First-principles data

Crystal; System; Method; Remark; Result
interstitial F in a TiN(001)/m-HfO2(010)/TiN(001) stack; at a depth of 2.3 Å into the electrode from interface 1, 9.4×10¹³ cm⁻²; PBEsol; "one site in one model; the defect moves or rebonds away from this site; not checked against measurements"; formation energy at the Fermi energy of the electrode, using the F2 molecule as the chemical potential reference 0.76 eV
interstitial O in a stack of orthorhombic Hf0.5Zr0.5O2 between TiN(111) electrodes; 1.4 Å from the terminating plane of the electrode at interface 1, density per area 6.3×10¹³ cm⁻²; HSE06; "one site in one model; run without spin; not checked against measurements"; formation energy at the Fermi energy of the electrode, using the O2 molecule as the chemical potential reference -5.46 eV
an O vacancy in a stack of monoclinic HfO2(010) between Pt(111) electrodes; 4.1 Å from the electrode's outer plane at interface 1, in the monoclinic HfO2, at a site bonded to 3 Hf, 9.4×10¹³ per cm²; HSE06; "one site in one model; the defect moves or rebonds away from this site; includes another atom's leaving its site; run without spin; not checked against measurements"; "formation energy at the Fermi energy of the electrode, using the O2 molecule as the chemical potential reference 2.35 eV; gettering energy of this site's O into interior interstitial sites of the electrode (negative = favorable) 3.51 eV; energy to move O from this site to the nearer interface (negative if favorable) 0.15 eV"
N_O in the TiN(001)/m-ZrO2(010)/TiN(001) stack; 3.4 Å from the electrode's outer plane at interface 1, in the monoclinic ZrO2, at a site bonded to 1 Ti + 2 Zr, 9.2×10¹³ per cm²; r2SCAN; "one site in one model; the defect moves or rebonds away from this site; includes a wider rearrangement of the stack; not checked against measurements"; formation energy with E_F at the electrode Fermi level, relative to N2 and O2 molecules 2.92 eV